{"compound": "low-density amorphous InGaZnO₄ (4.75 g/cm³)", "system": "Ga atom (bonded to 4 O; 3.39 Å from the defect) at an O vacancy holding one H (charge -1; as H on metal; the missing O was bonded to 1 Ga and 2 Zn; nearest metals Ga at 1.8 Å, Zn at 2.3 Å, Zn at 2.7 Å, In at 3.1 Å and Ga at 3.8 Å)", "method": "LAK on r2SCAN geometries", "remark": "such values missed their lab check; a learned potential made the glass; metals trap two of the electrons, and in HSE06 such forms are almost never as stable as charge +1", "NQCC C_Q for Ga-71 [MHz]": -24.7}